First-principles data

rhombohedral ordered LiMg0.5Cd0.5N (R3m, rhombohedral) by r²SCAN => directionally averaged hole effective mass (harmonic mean) 0.552 m_0
LaBi2O4Br (P4/mmm) by r²SCAN => mean atomic volume 18.6 Å³ per atom